Calculated properties

CsInW₂O₈ (space group P-3m1, trigonal), (10-10) plane strained biaxially by -3%
functional: GLLB-SC
calculated band gap: 7.23 eV